Calculated properties

We ran PBE on Cd2HgSe3 (P3m1) and found that its E_form is -0.48 eV per atom.
We ran r2SCAN+rVV10 on NiBr2 (nickel(II) bromide) (R-3m) and found that its E_form is -0.90 eV per atom. Experiment gives it a formation enthalpy of -212 kJ/mol (298 K).
When ordered Si0.75Ge0.25O2 (P3m1) is calculated with PBEsol+D3(BJ) (remark: doubtful: it includes the strain energy of another functional's geometry), the E_form is -2.28 eV per atom.
When Pb3Hf2TiO9 (Cm) is calculated with PBE, the E_form is -2.49 eV per atom.
We ran r2SCAN on PdCd2Al (Pm) (remark: doubtful: it includes the strain energy of another functional's geometry) and found that its E_form is -0.27 eV per atom.
When a 2D slab of SnBiSbTe4 (C2/m) (1L nanosheet) is calculated with PET-OMat-S (machine-learned potential) (remark: doubtful: it includes the strain energy of another functional's geometry), the E_form is -0.21 eV per atom.
We ran MACE-MPA-0+D3(BJ) (machine-learned potential) on Y2InGaO6 (R3) and found that its E_form is -2.78 eV per atom.
When RhCuAl4 (I422) is calculated with PBEsol (remark: doubtful), the E_form is -0.44 eV per atom.